First-principles data

1. monoclinic C₄H₂N₄S₄ (C2/c), at 3 GPa: DD-RSH-CAM theoretical band gap 5.4 eV
2. β-CsPbBr₃, -3% uniaxial strain along [001]: optB86b-vdW mean electron effective mass 0.28 m_e
3. orthorhombic CaPtInSn (Cmc2₁), at 2 GPa: r²SCAN+SOC theoretical band gap 0.0 eV
4. tetragonal CHN (I4mm), at 0.5 GPa: HSE06+D3 theoretical smallest direct gap 8.660 eV